DFT results

Task: estimate the ωB97M-V without VV10//ωB97X-D3(BJ) result for gaseous Cr(C6H6)(CO)3 (name: (benzene)tricarbonylchromium) (remark: not checked against measurements).
Answer: mean static electronic polarizability 20.3 Å³

Task: estimate the B3LYP-D4/C-PCM result for the 3rd TS for Ge-O cleavage with HF2⁻(aq) as the etching species and the Ge(OH)F2-OGe(OH)3 cluster standing in for GeO2 (3 further explicit waters, etchant at 1 mol/L, associative path; at this point: Ge-O breaks).
Answer: Ge-O distance (bond to the leaving group) 1.809 Å and magnitude of the imaginary frequency 73 cm-1